Calculated properties

palladium segregated at the Mo(110)∥TiN(001) coincidence interface (one solute atom per 0.84 nm², with TiN strained -1.9% and -4.1% to fit a 12:10 surface-cell match at 26.2° rotation) was studied in RPBE (remark: the same calculation in r2SCAN missed its lab check; an idealized interface, with no sites tried inside the TiN; the fracture surfaces are metastable), where its Rice-Wang change in the work of separation per solute atom (negative if embrittling) (solute on the TiN fracture surface) equals 1.73 eV.

Lu on Hf's site next to Ta on Hf's site in monoclinic HfO2 (P21/c) (charge +1, spin 1/2, about C1 symmetry, nucleus: Hf with 7 O at 2.06 to 2.18 Å, 2.16 Å from the atom with the most spin) was studied in PBEsol on HSE06 geometries, where its net spin on the atom (in its Voronoi cell) equals -0.010 electrons.

Within HSE06 on r2SCAN geometries, an O atom (bonded to 2 Ga and 1 Zn; 3.34 Å from the defect) at an O vacancy with one H 2.5 Å away (charge -1; as H on metal; the missing O was bonded to 2 Ga and 2 Zn; the metals nearest to the vacant site are Zn at 1.6 Å, Ga at 2.1 Å, Ga at 2.2 Å, Zn at 2.4 Å and Ga at 3.6 Å) in amorphous Ga-Zn oxide (Ga:Zn = 2:1) (remark: such values missed their lab check; a learned potential made the glass; metals trap two of the electrons) is found to have a quadrupole coupling C_Q of ¹⁷O of 5.72 MHz.

Within PBE0-D3(BJ)/SMD//B3LYP-D4, the Sc-O bond-breaking reaction in wet etching of Sc silicate by aqueous H₃PO₄ (cluster model Sc(OH)₂(H₂O)-OSi(OH)₃) (3 additional explicit waters, etchant concentration 1 mol/L, via initial coordination of the entering group to the metal) (remark: this method missed its lab check; the change with temperature is unreliable; the metal has fewer neighbors than in many solids, so may react far more easily than its film; the metal may hold too few waters; ωB97M-V's barriers on metals are below measured ones; forms with a further bridge, which can be much lower, were left out) is found to have a log10 of the Eyring rate per bond in s⁻¹ (80 °C, 1 mol/L of etchant) of 5.7 and a log10 of the Eyring rate per bond in s⁻¹ (160 °C, 1 mol/L of etchant) of 6.9.

A Ga atom (bonded to 5 O; 2.55 Å from the defect) at interstitial H (charge +1; as a hydroxyl; nearest metals Ga at 2.3 Å, Zn at 2.3 Å, Ga at 2.4 Å, Ga at 2.5 Å and In at 2.8 Å) in non-crystalline In–Ga–Zn oxide with [In]:[Ga]:[Zn] = 1:4:1 was studied in DFT (r2SCAN) (remark: such values missed their lab check; a learned potential made the glass), where its quadrupole coupling C_Q of ⁷¹Ga equals 12.1 MHz and its field-gradient asymmetry η equals 0.32.

Within r2SCAN+rVV10, a regular Si-Si bond site in the near-interface region of SiO₂ on (001)-oriented Si₀.₇₅Ge₀.₂₅ pseudomorphically strained to Si (1.5 Å into the Si0.75Ge0.25 from interface 1, total charge 0, reaction: Si-Si + HF → Si-F + H-Si) (remark: one path at one site in one model; not checked against measurements) is found to have an energy of the initial state relative to the neutral site alone and HF in the gas of 1.18 eV, an energy of the transition state relative to the neutral site alone and HF in the gas of 1.29 eV and an energy of the final state relative to the neutral site alone and HF in the gas of -0.51 eV.

Within DFT (r2SCAN), vacancy-assisted Ru migration in IrAl (Pm3̄m) (occupying the Ir lattice site, associated with a missing Ir atom) (remark: this method missed its lab check; the ideal crystal is unstable in this method; an upper bound) is found to have an activation energy of diffusion at a fixed vacancy concentration of 5.39 eV.

Within RPBE//rev-vdW-DF2, the reaction Co(tmeda)Cl2* → Co(tmeda)Cl* + Cl* on Si-terminated CoSi2(111) precovered with 6.1 I per nm² (1.49 nm² cell, tmeda: tetramethylethylenediamine) (remark: the layer rearranges into a higher form than its reference, and a lower one may exist; the search may have missed a lower arrangement of the layer; any barrier to entering the layer is left out; no saddle, and the path may rise further) is found to have an energy of the proposed path's top relative to the gas-phase reactant of 3.14 eV.

An O atom (of a hydroxyl; neighbours Zn at 2.03 Å (which has 4 O), In at 2.22 Å (6 O), In at 2.41 Å (5 O); H at 0.980 Å; 0.98 Å from the defect) at interstitial H (charge +1; as a hydroxyl; nearest metals In at 2.4 Å, Zn at 2.4 Å, In at 2.7 Å, Zn at 2.7 Å and In at 2.7 Å) in amorphous indium-zinc oxide (1:1 In:Zn) was studied in r2SCAN ΔSCF (remark: a learned potential made the glass; without the cell's charged background, about 0.2 eV higher per unit of positive charge), where its core-level O 1s binding-energy shift (relative to its element's mean in the defect-free film) equals 1.59 eV.

Mg on Hf's site next to Si on Hf's site in HfZrO4 (Pc) (polar orthorhombic phase, Hf and Zr in alternate (001) planes, charge -1, spin 1/2, about C1 symmetry, nucleus: Si with 4 O at 1.60 to 1.69 Å and 1 Zr at 2.94 Å, part of the defect, 3.24 Å from the atom with the most spin) was studied in hybrid DFT (HSE06) (remark: this charge is never the stable one), where its net spin on the atom (in its Voronoi cell) equals -0.001 electrons.

a single H trapped at an O vacancy in amorphous Sn–Zn–O with an Sn:Zn cation ratio of 1:2 (12 sampled electron trap sites, EF at the CBM) was studied in HISS (remark: a learned potential made the glass; not checked against measurements), where its share of sites whose stable charge is +1 equals 75 % and its share of sites whose stable charge is -1 equals 25 %.

Within DFT (r2SCAN), a Ga atom (bonded to 4 O; 3.51 Å from the defect) at an O vacancy (charge +2; the missing O was bonded to 4 Zn; nearest metals Zn at 2.3 Å, Zn at 2.4 Å, Zn at 2.4 Å, Zn at 3.3 Å and Zn at 3.4 Å) in glassy InGaZnO₄ (remark: such values missed their lab check; a learned potential made the glass) is found to have a quadrupole coupling C_Q of ⁷¹Ga of 10.7 MHz and a field-gradient asymmetry η of 0.89.